When Be₃MgSeTe₃ (R3m, no. 160) is calculated with SevenNet-l3i5 (machine-learned potential), the shear modulus (Hill average) is 16.52 GPa, the Young's modulus (Hill average) is 43.87 GPa, the elastic constant C11 is 64.16 GPa, the elastic constant C12 is 28.77 GPa, the elastic constant C13 is 25.97 GPa and the elastic constant C33 is 97.26 GPa.

When BiGa₂Sb (P4̄m2, no. 115) is calculated with PET-OMAD-S (machine-learned potential), the shear modulus (Hill average) is 20.76 GPa, the Young's modulus (Hill average) is 53.64 GPa, the elastic constant C11 is 74.79 GPa, the elastic constant C12 is 19.46 GPa, the elastic constant C13 is 34.21 GPa and the elastic constant C33 is 61.42 GPa.

We ran PBEsol on BaCa₂O₃ (Immm, no. 71) and found that its shear modulus (Hill average) is 53.17 GPa, its Young's modulus (Hill average) is 134.5 GPa, its Poisson's ratio (Hill average) is 0.265, its longitudinal speed of sound in a polycrystal is 6.025 km/s and its transverse speed of sound in a polycrystal is 3.405 km/s.

When Ru₃Ti (Pm3̄m, no. 221) is calculated with PET-OMAD-S (machine-learned potential), the shear modulus (Hill average) is 95.77 GPa, the Young's modulus (Hill average) is 255.7 GPa, the elastic constant C11 is 341.1 GPa, the elastic constant C12 is 216.2 GPa, the elastic constant C44 is 127.6 GPa and the Poisson's ratio (Hill average) is 0.335.